Relaxed structures from a DFT study of an adlayer of HfCp on Si-terminated HfSi(210) (axes b < c < a)

They can include metastable forms and reference structures, such as a clean host or a free molecule. Learned potentials proposed many of the starting structures, and made any amorphous part.

A slab (C30H30Hf54Si48), relaxed in rev-vdW-DF2 with the first 40 atoms held:
162
Lattice="14.6273 0 0 -0.3528 14.6231 0 0 0 25" pbc="T T F"
Si 0.354 1.42 6
Si 6.852 2.216 6
Si 11.236 5.076 6
Si 3.107 5.872 6
Si 7.491 8.732 6
Si 13.99 9.527 6
Si 3.746 12.387 6
Si 10.244 13.183 6
Hf 12.425 0.544 6.156
Hf 2.293 3.295 6.156
Hf 8.68 4.2 6.156
Hf 13.176 6.951 6.156
Hf 4.935 7.856 6.156
Hf 9.431 10.607 6.156
Hf 1.19 11.512 6.156
Hf 5.686 14.262 6.156
Hf 9.094 0.878 6.669
Hf 13.59 3.629 6.669
Hf 5.349 4.534 6.669
Hf 9.845 7.285 6.669
Hf 1.604 8.19 6.669
Hf 6.1 10.94 6.669
Hf 12.486 11.846 6.669
Hf 2.355 14.596 6.669
Si 4.535 1.957 6.825
Si 11.034 2.753 6.825
Si 0.79 5.613 6.825
Si 7.289 6.409 6.825
Si 11.673 9.269 6.825
Si 3.543 10.065 6.825
Si 7.928 12.925 6.825
Si -0.201 13.721 6.825
Si 4.901 0.217 8.543
Si 9.285 3.077 8.543
Si 1.156 3.873 8.543
Si 5.54 6.732 8.543
Si 12.038 7.528 8.543
Si 1.795 10.388 8.543
Si 8.293 11.184 8.543
Si 12.677 14.044 8.543
Hf 0.371 1.274 8.699
Hf 6.723 2.202 8.749
Hf 2.962 5.883 8.73
Hf 7.501 8.596 8.732
Hf 3.73 12.259 8.747
Hf 11.209 4.956 8.752
Hf 13.867 9.513 8.759
Hf 10.101 13.171 8.792
Hf 11.633 1.627 9.245
Hf 3.403 2.539 9.219
Hf 7.929 5.287 9.24
Hf 14.281 6.232 9.233
Hf 0.43 12.591 9.242
Hf 6.776 13.555 9.213
Si 13.478 3.627 9.329
Si 5.338 4.431 9.334
Hf 4.155 8.948 9.267
Hf 10.537 9.871 9.265
Si 6 10.929 9.343
Si 12.47 11.754 9.332
Si 9.071 0.79 9.411
Si 9.762 7.261 9.393
Si 1.596 8.098 9.422
Si 2.264 14.563 9.37
Si 13.792 1.87 10.988
Si 3.59 4.709 11.025
Hf 4.798 0.276 11.148
Si 6.306 9.176 11.085
Hf 9.33 3.014 11.207
Hf 5.513 6.598 11.229
Hf 11.97 7.56 11.161
Hf 1.843 10.314 11.204
Hf 8.154 11.192 11.213
Hf 12.692 13.939 11.2
Si 7.382 1.191 11.346
Hf 1.034 3.837 11.299
Si -0.079 8.462 11.335
Si 10.772 12.033 11.288
Si 2.607 12.908 11.319
Si 10.132 5.595 11.382
Hf 1.411 0.587 11.644
Hf 13.15 10.674 11.624
Hf 5.929 3.391 11.694
Hf 12.439 4.223 11.705
Hf 8.592 7.963 11.72
Hf 4.905 11.56 11.713
Hf 2.291 6.914 11.789
Hf 9.358 14.243 11.778
Si 6.727 13.51 11.869
Si 3.392 2.373 12.02
Si 7.809 5.281 12.008
Si 14.226 6.174 11.955
Si 10.663 9.685 12.074
Si 0.305 12.589 12.071
Si 11.563 1.651 12.152
Si 4.087 8.976 12.199
Hf 14.098 2.263 13.523
Hf 3.58 4.521 13.635
Hf 6.829 9.719 13.637
Hf 9.518 11.411 13.845
H 9.051 7.315 13.939
H 3.425 12.115 13.917
H 4.56 0.079 14.017
H 11.816 13.727 14.03
H 9.682 0.134 14.2
Hf 0.516 5.198 14.189
Hf 6.644 12.536 14.251
H 5.869 2.261 14.385
C 8.314 7.984 14.43
H 6.471 6.73 14.516
H 13.172 7.727 14.475
H 1.162 8.359 14.503
C 4.165 12.538 14.609
C 11.007 13.318 14.628
C 9.649 13.77 14.576
H 6.694 4.786 14.661
C 4.541 13.91 14.692
H 1.892 0.78 14.939
C 5.311 3.065 14.874
C 7.03 7.574 14.901
C 5.745 4.405 15.026
H 13.882 14.025 14.954
C 13.935 7.243 15.081
C 0.688 7.575 15.094
C 8.665 9.199 15.142
C 0.917 1.182 15.211
C 14.335 0.444 15.251
H 9.715 9.524 15.26
C 4.061 2.929 15.537
H 3.487 2.012 15.625
C 11.115 12.286 15.59
C 8.895 12.985 15.554
C 13.297 1.304 15.7
C 0.637 2.507 15.69
C 4.751 11.856 15.72
H 12.25 1.036 15.814
C 4.756 5.11 15.764
C 6.572 8.526 15.843
H 12.027 11.744 15.835
C 5.41 14.069 15.799
H 1.385 3.26 15.928
C 13.868 2.572 15.999
C 13.73 6.164 15.98
C 1.339 6.724 16.028
C 7.572 9.514 16.025
H 4.589 10.811 15.97
H 6.197 0.384 16.142
C 3.72 4.189 16.105
H 4.805 6.153 16.067
H 7.992 13.353 16.064
H 12.773 5.698 16.204
C 9.839 12.088 16.175
H 2.395 6.754 16.277
H 5.597 8.517 16.328
H 13.343 3.412 16.442
C 5.512 12.796 16.453
C 0.365 5.85 16.576
H 7.536 10.336 16.735
H 2.89 4.392 16.775
H 9.613 11.394 16.982
H 0.536 5.095 17.341
H 6.065 12.597 17.37

A slab (C35H35Hf55Si48), relaxed in rev-vdW-DF2 with the first 40 atoms held:
173
Lattice="14.6273 0 0 -0.3528 14.6231 0 0 0 25" pbc="T T F"
Si 0.354 1.42 6
Si 6.852 2.216 6
Si 11.236 5.076 6
Si 3.107 5.872 6
Si 7.491 8.732 6
Si 13.99 9.527 6
Si 3.746 12.387 6
Si 10.244 13.183 6
Hf 12.425 0.544 6.156
Hf 2.293 3.295 6.156
Hf 8.68 4.2 6.156
Hf 13.176 6.951 6.156
Hf 4.935 7.856 6.156
Hf 9.431 10.607 6.156
Hf 1.19 11.512 6.156
Hf 5.686 14.262 6.156
Hf 9.094 0.878 6.669
Hf 13.59 3.629 6.669
Hf 5.349 4.534 6.669
Hf 9.845 7.285 6.669
Hf 1.604 8.19 6.669
Hf 6.1 10.94 6.669
Hf 12.486 11.846 6.669
Hf 2.355 14.596 6.669
Si 4.535 1.957 6.825
Si 11.034 2.753 6.825
Si 0.79 5.613 6.825
Si 7.289 6.409 6.825
Si 11.673 9.269 6.825
Si 3.543 10.065 6.825
Si 7.928 12.925 6.825
Si -0.201 13.721 6.825
Si 4.901 0.217 8.543
Si 9.285 3.077 8.543
Si 1.156 3.873 8.543
Si 5.54 6.732 8.543
Si 12.038 7.528 8.543
Si 1.795 10.388 8.543
Si 8.293 11.184 8.543
Si 12.677 14.044 8.543
Hf 0.363 1.283 8.738
Hf 7.5 8.594 8.727
Hf 13.853 9.542 8.705
Hf 6.727 2.201 8.751
Hf 11.218 4.952 8.75
Hf 2.982 5.833 8.791
Hf 3.726 12.257 8.752
Hf 10.112 13.156 8.812
Hf 7.926 5.286 9.233
Hf 14.269 6.208 9.18
Hf 0.429 12.6 9.207
Hf 6.779 13.545 9.209
Hf 11.654 1.628 9.264
Hf 3.405 2.561 9.268
Si 13.486 3.61 9.349
Si 5.329 4.444 9.34
Si 1.613 8.077 9.339
Hf 4.173 8.952 9.267
Hf 10.546 9.871 9.294
Si 9.085 0.78 9.393
Si 9.759 7.264 9.384
Si 6.001 10.933 9.352
Si 12.469 11.755 9.366
Si 2.273 14.575 9.373
Si -0.12 8.428 11.002
Hf 4.836 0.231 11.136
Si 13.801 1.877 11.112
Si 6.313 9.187 11.073
Hf 9.332 3.001 11.199
Hf 5.556 6.616 11.197
Hf 11.96 7.564 11.16
Hf 1.806 10.276 11.239
Hf 8.162 11.178 11.237
Hf 12.681 13.938 11.185
Si 7.411 1.146 11.326
Hf 1.02 3.86 11.288
Si 10.107 5.607 11.316
Si 2.601 12.901 11.279
Si 3.631 4.694 11.389
Si 10.789 12.011 11.37
Hf 6.027 3.357 11.609
Hf 1.463 0.647 11.7
Hf 12.387 4.239 11.704
Hf 2.22 6.969 11.692
Hf 8.6 7.962 11.718
Hf 13.191 10.609 11.661
Hf 4.893 11.537 11.747
Hf 9.364 14.236 11.73
Si 14.228 6.201 11.851
Si 0.305 12.594 11.929
Si 6.745 13.469 11.874
Si 7.805 5.268 12.016
Si 3.55 2.333 12.076
Si 11.547 1.621 12.185
Si 4.097 8.92 12.22
Si 10.679 9.659 12.155
H 11.138 4.466 13.561
Hf 0.175 8.37 13.573
H 3.463 12.148 13.644
Hf 6.742 9.549 13.667
Hf 14.102 2.167 13.759
H 1.444 14.401 13.776
H 9.037 7.206 13.882
Hf 9.411 11.257 13.917
H 4.699 0.075 13.981
Hf 2.262 3.594 14.032
H 11.082 14.07 14.135
Hf 14.344 5.167 14.183
H 3.398 6.576 14.209
H 1.649 11.105 14.244
Hf 6.634 12.421 14.233
H 13.515 13.608 14.184
C 0.999 0.371 14.278
C 11.961 4.768 14.261
H 13.594 11.226 14.323
H 11.655 6.989 14.39
C 8.263 7.824 14.388
C 4.193 12.485 14.403
H 6.513 6.432 14.46
C 4.583 13.845 14.621
H 8.487 14.405 14.745
C 13.997 14.458 14.662
H 5.205 4.664 14.831
C 12.071 6.079 14.825
C 7.001 7.323 14.844
C 1.006 10.406 14.773
C 14.208 10.453 14.794
C 10.496 13.4 14.766
C 3.235 5.722 14.872
C 9.089 13.529 15.01
C 1.295 1.478 15.174
H 12.337 2.771 15.21
C 12.623 3.84 15.168
C 4.191 4.738 15.219
C 8.557 9.017 15.157
H 9.594 9.385 15.293
H 2.35 1.751 15.399
C 4.629 11.72 15.536
C 10.996 12.327 15.546
C 2.007 5.431 15.565
C 1.422 9.307 15.564
C 13.749 9.381 15.607
H 12.035 12.011 15.613
C 13.855 0.59 15.749
H 1.194 6.187 15.663
H 2.451 8.994 15.731
H 4.405 10.671 15.711
C 6.503 8.204 15.831
H 12.704 9.144 15.809
C 5.335 13.902 15.816
C 8.711 12.489 15.941
C 12.782 5.979 16.047
C 0.189 1.573 16.09
C 0.26 8.673 16.086
C 7.454 9.231 16.055
H 12.893 0.438 16.236
C 3.593 3.858 16.167
C 9.907 11.747 16.249
H 6.131 0.173 16.251
C 13.114 4.621 16.274
H 5.535 8.112 16.323
C 2.274 4.31 16.423
C 5.331 12.591 16.395
H 4.085 3.01 16.64
H 7.811 12.48 16.556
H 13.008 6.804 16.716
H 0.256 7.841 16.783
H 7.371 10.029 16.787
H 0.092 2.295 16.895
H 9.975 10.946 16.982
H 1.569 3.86 17.117
H 13.648 4.239 17.142
H 5.779 12.318 17.35

A slab (C35H35Hf55Si48), relaxed in rev-vdW-DF2 with the first 40 atoms held:
173
Lattice="14.6273 0 0 -0.3528 14.6231 0 0 0 25" pbc="T T F"
Si 0.354 1.42 6
Si 6.852 2.216 6
Si 11.236 5.076 6
Si 3.107 5.872 6
Si 7.491 8.732 6
Si 13.99 9.527 6
Si 3.746 12.387 6
Si 10.244 13.183 6
Hf 12.425 0.544 6.156
Hf 2.293 3.295 6.156
Hf 8.68 4.2 6.156
Hf 13.176 6.951 6.156
Hf 4.935 7.856 6.156
Hf 9.431 10.607 6.156
Hf 1.19 11.512 6.156
Hf 5.686 14.262 6.156
Hf 9.094 0.878 6.669
Hf 13.59 3.629 6.669
Hf 5.349 4.534 6.669
Hf 9.845 7.285 6.669
Hf 1.604 8.19 6.669
Hf 6.1 10.94 6.669
Hf 12.486 11.846 6.669
Hf 2.355 14.596 6.669
Si 4.535 1.957 6.825
Si 11.034 2.753 6.825
Si 0.79 5.613 6.825
Si 7.289 6.409 6.825
Si 11.673 9.269 6.825
Si 3.543 10.065 6.825
Si 7.928 12.925 6.825
Si -0.201 13.721 6.825
Si 4.901 0.217 8.543
Si 9.285 3.077 8.543
Si 1.156 3.873 8.543
Si 5.54 6.732 8.543
Si 12.038 7.528 8.543
Si 1.795 10.388 8.543
Si 8.293 11.184 8.543
Si 12.677 14.044 8.543
Hf 0.363 1.279 8.725
Hf 2.972 5.857 8.721
Hf 7.493 8.595 8.729
Hf 13.857 9.537 8.725
Hf 6.724 2.205 8.758
Hf 11.214 4.949 8.755
Hf 3.731 12.255 8.752
Hf 10.105 13.164 8.81
Hf 7.928 5.287 9.237
Hf 14.272 6.212 9.185
Hf 0.428 12.593 9.199
Hf 6.778 13.552 9.212
Hf 11.648 1.628 9.269
Hf 3.401 2.544 9.253
Si 13.484 3.612 9.348
Si 5.338 4.435 9.336
Si 1.605 8.091 9.341
Hf 4.171 8.953 9.28
Hf 10.54 9.871 9.284
Si 9.078 0.788 9.408
Si 9.756 7.261 9.379
Si 6.005 10.933 9.356
Si 12.468 11.753 9.359
Si 2.265 14.564 9.361
Si 13.809 1.866 11.075
Si 3.593 4.694 11.085
Si -0.119 8.442 11.053
Si 6.313 9.182 11.093
Hf 4.782 0.298 11.158
Hf 9.327 3.004 11.207
Hf 5.512 6.609 11.236
Hf 11.951 7.565 11.16
Hf 1.819 10.274 11.238
Hf 8.156 11.195 11.235
Hf 12.685 13.937 11.194
Si 7.385 1.178 11.344
Hf 1.011 3.843 11.311
Si 10.106 5.603 11.329
Si 10.782 12.029 11.33
Si 2.608 12.897 11.281
Hf 2.252 6.948 11.648
Hf 1.443 0.596 11.659
Hf 5.95 3.374 11.655
Hf 12.4 4.234 11.711
Hf 8.597 7.949 11.709
Hf 13.17 10.616 11.666
Hf 4.898 11.537 11.747
Si 14.225 6.197 11.848
Hf 9.341 14.232 11.765
Si 0.303 12.574 11.921
Si 6.702 13.503 11.873
Si 7.787 5.268 12.024
Si 3.423 2.425 12.13
Si 10.652 9.68 12.111
Si 11.555 1.628 12.194
Si 4.102 8.932 12.237
H 11.228 4.475 13.589
Hf 0.374 8.224 13.608
Hf 14.069 2.097 13.695
Hf 2.999 4.697 13.683
Hf 6.856 9.603 13.678
H 3.491 12.065 13.658
H 1.421 14.355 13.74
H 9.186 7.301 13.859
Hf 9.505 11.388 13.879
H 4.634 0.017 14.003
Hf 14.458 5.103 14.14
H 11.235 14.165 14.098
H 13.502 11.018 14.236
Hf 6.661 12.452 14.234
H 13.502 13.579 14.182
C 1.007 0.32 14.292
C 12.089 4.761 14.252
H 1.568 11.121 14.255
C 8.427 7.925 14.38
C 4.216 12.425 14.413
H 11.758 6.974 14.451
H 6.722 6.507 14.593
C 4.556 13.796 14.638
C 13.98 14.438 14.649
H 8.636 14.591 14.586
C 14.168 10.294 14.723
C 10.606 13.519 14.71
C 0.965 10.374 14.767
C 12.19 6.058 14.855
C 7.207 7.418 14.928
C 9.193 13.692 14.873
H 5.865 4.597 14.973
C 12.762 3.801 15.132
C 8.742 9.153 15.092
C 1.322 1.366 15.21
H 2.252 1.922 15.205
H 12.402 2.753 15.204
H 4.509 6.953 15.157
H 9.788 9.518 15.173
C 4.846 4.736 15.328
C 4.153 5.974 15.467
C 13.766 9.204 15.543
C 4.691 11.668 15.536
C 11.04 12.453 15.542
C 1.435 9.334 15.604
C 13.836 0.6 15.712
H 12.737 8.89 15.713
H 4.509 10.61 15.704
H 12.066 12.115 15.667
H 4.224 2.639 15.802
C 3.972 3.696 15.76
H 2.48 9.115 15.82
C 8.739 12.679 15.814
C 5.314 13.874 15.828
C 6.746 8.327 15.908
C 2.868 5.701 16.006
C 7.685 9.379 16.043
C 0.216 1.554 16.059
C 12.918 5.928 16.058
C 0.311 8.61 16.092
H 12.872 0.476 16.201
C 2.753 4.296 16.187
C 13.274 4.573 16.246
C 9.906 11.93 16.215
H 6.078 0.159 16.267
H 2.113 6.442 16.25
C 5.367 12.559 16.398
H 7.835 12.75 16.426
H 5.819 8.235 16.47
H 1.905 3.781 16.629
H 13.151 6.736 16.745
H 0.349 7.782 16.793
H 7.628 10.192 16.76
H 0.14 2.286 16.858
H 9.919 11.145 16.968
H 13.815 4.184 17.106
H 5.837 12.295 17.344

A slab (C35H35Hf55Si48), relaxed in rev-vdW-DF2 with the first 40 atoms held:
173
Lattice="14.6273 0 0 -0.3528 14.6231 0 0 0 25" pbc="T T F"
Si 0.354 1.42 6
Si 6.852 2.216 6
Si 11.236 5.076 6
Si 3.107 5.872 6
Si 7.491 8.732 6
Si 13.99 9.527 6
Si 3.746 12.387 6
Si 10.244 13.183 6
Hf 12.425 0.544 6.156
Hf 2.293 3.295 6.156
Hf 8.68 4.2 6.156
Hf 13.176 6.951 6.156
Hf 4.935 7.856 6.156
Hf 9.431 10.607 6.156
Hf 1.19 11.512 6.156
Hf 5.686 14.262 6.156
Hf 9.094 0.878 6.669
Hf 13.59 3.629 6.669
Hf 5.349 4.534 6.669
Hf 9.845 7.285 6.669
Hf 1.604 8.19 6.669
Hf 6.1 10.94 6.669
Hf 12.486 11.846 6.669
Hf 2.355 14.596 6.669
Si 4.535 1.957 6.825
Si 11.034 2.753 6.825
Si 0.79 5.613 6.825
Si 7.289 6.409 6.825
Si 11.673 9.269 6.825
Si 3.543 10.065 6.825
Si 7.928 12.925 6.825
Si -0.201 13.721 6.825
Si 4.901 0.217 8.543
Si 9.285 3.077 8.543
Si 1.156 3.873 8.543
Si 5.54 6.732 8.543
Si 12.038 7.528 8.543
Si 1.795 10.388 8.543
Si 8.293 11.184 8.543
Si 12.677 14.044 8.543
Hf 0.363 1.283 8.738
Hf 7.5 8.595 8.727
Hf 13.853 9.542 8.705
Hf 6.727 2.201 8.751
Hf 11.218 4.952 8.75
Hf 2.982 5.833 8.792
Hf 3.726 12.257 8.752
Hf 10.112 13.156 8.812
Hf 7.926 5.286 9.232
Hf 14.269 6.208 9.18
Hf 0.429 12.6 9.207
Hf 6.779 13.545 9.209
Hf 11.653 1.628 9.265
Hf 3.404 2.56 9.268
Si 13.486 3.609 9.35
Si 5.329 4.443 9.34
Si 1.612 8.077 9.339
Hf 4.172 8.952 9.266
Hf 10.546 9.871 9.293
Si 9.085 0.78 9.393
Si 9.759 7.264 9.384
Si 6.001 10.932 9.352
Si 12.469 11.755 9.366
Si 2.273 14.575 9.374
Si -0.12 8.428 11.003
Hf 4.835 0.23 11.136
Si 13.8 1.877 11.112
Si 6.312 9.187 11.073
Hf 9.332 3 11.199
Hf 5.555 6.616 11.197
Hf 11.959 7.563 11.16
Hf 1.804 10.276 11.24
Hf 8.163 11.177 11.238
Hf 12.681 13.937 11.185
Si 7.411 1.145 11.326
Hf 1.02 3.859 11.288
Si 10.107 5.606 11.316
Si 2.601 12.9 11.28
Si 3.631 4.693 11.389
Si 10.788 12.01 11.371
Hf 6.026 3.357 11.609
Hf 1.462 0.647 11.7
Hf 12.387 4.239 11.704
Hf 2.219 6.968 11.692
Hf 8.599 7.961 11.719
Hf 13.189 10.609 11.659
Hf 4.894 11.537 11.747
Hf 9.365 14.236 11.729
Si 14.228 6.201 11.851
Si 0.304 12.592 11.931
Si 6.746 13.468 11.874
Si 7.804 5.267 12.016
Si 3.55 2.332 12.076
Si 11.546 1.62 12.186
Si 4.096 8.921 12.219
Si 10.678 9.658 12.153
H 11.138 4.469 13.566
Hf 0.174 8.37 13.575
Hf 6.737 9.545 13.668
H 3.466 12.164 13.652
Hf 14.101 2.168 13.759
H 1.441 14.4 13.778
H 9.028 7.199 13.882
Hf 9.409 11.248 13.92
H 4.718 0.088 13.967
Hf 2.261 3.591 14.032
H 11.088 14.053 14.141
Hf 14.345 5.167 14.183
H 3.404 6.57 14.209
H 1.69 11.083 14.236
Hf 6.636 12.419 14.234
H 13.51 13.61 14.182
C 0.995 0.371 14.278
C 11.961 4.771 14.264
H 11.659 6.993 14.389
C 8.255 7.817 14.388
H 13.64 11.235 14.356
C 4.195 12.504 14.41
H 6.502 6.428 14.456
C 4.596 13.862 14.613
C 13.992 14.459 14.661
H 5.206 4.654 14.835
C 12.074 6.083 14.825
C 6.991 7.317 14.842
C 1.046 10.389 14.773
C 14.25 10.456 14.819
C 10.5 13.384 14.772
H 8.495 14.396 14.751
C 3.238 5.717 14.873
C 9.094 13.518 15.015
C 1.291 1.477 15.175
H 12.336 2.775 15.216
C 12.623 3.844 15.172
C 4.192 4.731 15.22
C 8.55 9.008 15.16
H 9.587 9.375 15.296
H 2.346 1.75 15.402
C 4.626 11.746 15.549
C 2.009 5.429 15.565
C 1.461 9.28 15.55
C 13.79 9.385 15.632
H 12.034 11.991 15.619
C 10.997 12.31 15.553
C 13.851 0.59 15.749
H 1.198 6.186 15.661
H 2.488 8.952 15.698
H 4.396 10.701 15.734
C 6.494 8.198 15.83
C 5.352 13.925 15.806
H 12.746 9.16 15.851
C 8.711 12.479 15.946
C 12.788 5.985 16.046
C 0.185 1.573 16.09
C 0.3 8.66 16.089
C 7.445 9.224 16.056
H 6.157 0.196 16.232
H 12.888 0.438 16.234
C 3.591 3.852 16.168
C 13.118 4.626 16.275
H 5.525 8.106 16.321
C 9.905 11.732 16.254
C 2.273 4.308 16.423
C 5.337 12.62 16.399
H 4.08 3.003 16.642
H 7.811 12.473 16.562
H 13.017 6.811 16.712
H 0.295 7.825 16.783
H 7.362 10.021 16.789
H 0.087 2.294 16.896
H 9.969 10.93 16.987
H 1.566 3.86 17.116
H 13.652 4.246 17.143
H 5.784 12.352 17.355

A slab (C35H35Hf55Si48), relaxed in rev-vdW-DF2 with the first 40 atoms held:
173
Lattice="14.6273 0 0 -0.3528 14.6231 0 0 0 25" pbc="T T F"
Si 0.354 1.42 6
Si 6.852 2.216 6
Si 11.236 5.076 6
Si 3.107 5.872 6
Si 7.491 8.732 6
Si 13.99 9.527 6
Si 3.746 12.387 6
Si 10.244 13.183 6
Hf 12.425 0.544 6.156
Hf 2.293 3.295 6.156
Hf 8.68 4.2 6.156
Hf 13.176 6.951 6.156
Hf 4.935 7.856 6.156
Hf 9.431 10.607 6.156
Hf 1.19 11.512 6.156
Hf 5.686 14.262 6.156
Hf 9.094 0.878 6.669
Hf 13.59 3.629 6.669
Hf 5.349 4.534 6.669
Hf 9.845 7.285 6.669
Hf 1.604 8.19 6.669
Hf 6.1 10.94 6.669
Hf 12.486 11.846 6.669
Hf 2.355 14.596 6.669
Si 4.535 1.957 6.825
Si 11.034 2.753 6.825
Si 0.79 5.613 6.825
Si 7.289 6.409 6.825
Si 11.673 9.269 6.825
Si 3.543 10.065 6.825
Si 7.928 12.925 6.825
Si -0.201 13.721 6.825
Si 4.901 0.217 8.543
Si 9.285 3.077 8.543
Si 1.156 3.873 8.543
Si 5.54 6.732 8.543
Si 12.038 7.528 8.543
Si 1.795 10.388 8.543
Si 8.293 11.184 8.543
Si 12.677 14.044 8.543
Hf 0.376 1.275 8.723
Hf 7.498 8.59 8.722
Hf 13.846 9.53 8.726
Hf 3.726 12.266 8.748
Hf 6.725 2.193 8.761
Hf 11.212 4.955 8.763
Hf 2.974 5.843 8.776
Hf 10.114 13.164 8.777
Hf 7.911 5.284 9.232
Hf 14.268 6.208 9.217
Hf 4.152 8.938 9.249
Hf 0.427 12.597 9.214
Hf 11.647 1.618 9.256
Hf 3.404 2.553 9.256
Si 13.505 3.595 9.293
Si 5.319 4.434 9.348
Si 1.583 8.085 9.346
Hf 10.531 9.872 9.271
Si 5.997 10.917 9.312
Hf 6.793 13.531 9.281
Si 9.066 0.794 9.384
Si 9.759 7.253 9.401
Si 12.452 11.753 9.376
Si 2.275 14.567 9.389
Si 13.824 1.873 11.076
Si -0.142 8.411 11.075
Si 6.304 9.184 11.074
Hf 8.185 11.125 11.112
Hf 4.835 0.195 11.247
Hf 9.304 3.016 11.195
Hf 1.043 3.852 11.241
Hf 5.548 6.625 11.192
Hf 1.782 10.294 11.202
Hf 12.67 13.947 11.188
Hf 11.929 7.554 11.318
Si 2.579 12.894 11.315
Si 7.414 1.102 11.373
Si 3.628 4.732 11.384
Si 10.767 12.05 11.389
Hf 12.374 4.221 11.535
Si 10.102 5.598 11.469
Hf 5.988 3.328 11.622
Hf 4.878 11.566 11.617
Hf 1.443 0.632 11.694
Hf 2.209 7.022 11.705
Hf 8.564 7.957 11.703
Hf 13.144 10.617 11.71
Hf 9.46 14.334 11.715
Si 14.232 6.122 11.934
Si 3.46 2.375 12.045
Si 7.769 5.268 12.034
Si 0.287 12.599 11.969
Si 6.897 13.375 12.043
Si 11.597 1.7 12.129
Si 10.524 9.771 12.097
Si 4.076 8.976 12.169
Hf 14.053 2.563 13.631
Hf 14.323 8.206 13.703
Hf 6.491 9.807 13.653
H 10.088 0.433 13.849
H 9.006 7.655 13.879
H 13.009 11.285 13.906
Hf 8.55 11.992 13.884
H 1.176 14.588 13.896
Hf 1.067 5.335 14.049
Hf 12.611 5.582 14.139
H 4.223 5.962 14.128
H 13.184 14.025 14.119
H 2.498 12.611 14.155
Hf 5.684 12.744 14.349
C 0.773 0.611 14.387
C 8.179 8.222 14.367
C 13.467 10.427 14.44
C 9.388 14.148 14.406
H 9.439 5.643 14.509
C 14.045 0.224 14.62
H 6.553 6.697 14.575
H 0.992 11.05 14.554
H 10.542 3.248 14.942
C 3.434 5.795 14.859
C 6.981 7.646 14.888
C 0.196 10.399 14.902
H 11.341 13.11 14.872
H 7.657 0.195 14.971
C 3.225 12.676 14.962
H 3.499 3.584 15.115
H 11.675 9.249 15.071
C 8.415 9.461 15.086
H 9.392 9.974 15.099
C 10.289 13.258 15.102
C 8.101 14.076 15.085
H 3.883 0.262 15.171
C 10.296 5.459 15.152
C 12.735 9.452 15.187
C 1.083 1.671 15.295
H 2.715 7.864 15.264
H 2.054 2.14 15.395
C 10.871 4.184 15.389
C 3.045 4.535 15.388
C 2.634 6.799 15.466
H 3.601 10.528 15.455
C 3.774 13.874 15.493
C 13.502 1.089 15.599
C 3.821 11.579 15.636
C 11.023 6.421 15.903
C 6.452 8.528 15.864
C 0.301 9.388 15.877
H 12.479 1.064 15.971
C 14.542 1.965 16.035
H 10.796 7.482 15.966
C 7.351 9.612 16.029
C 13.641 8.8 16.059
C 9.553 12.584 16.098
C 8.214 13.091 16.111
C 11.957 4.355 16.283
C 1.994 4.758 16.318
C 1.734 6.158 16.359
H 5.519 8.379 16.406
H 1.207 9.115 16.413
C 4.713 13.519 16.499
C 12.056 5.735 16.6
C 4.736 12.096 16.592
H 12.581 3.567 16.688
H 7.25 10.421 16.745
H 14.453 2.72 16.81
H 13.396 8.022 16.773
H 9.941 11.813 16.762
H 1.506 4.007 16.929
H 7.456 12.848 16.852
H 0.989 6.645 16.983
H 5.279 14.214 17.117
H 12.775 6.165 17.292
H 5.322 11.509 17.295
